compound; symmetry; functional; remark; result
WMo3S6Te2; P3m1; PBEsol+DMFT; -; "largest lasting moment of a d shell in the paramagnet 0.010 μB; largest instantaneous moment of a d shell 1.755 μB"
Ba2Ca2SiGeTe8; #6; DD-RSH-CAM; -; calculated smallest direct gap 1.692 eV
Nb5Mo3; #123; HSE06; -; bulk modulus 217 GPa
CsKLiBi; R3m; PBEsol; without LO-TO splitting; highest zone-center phonon 241 cm-1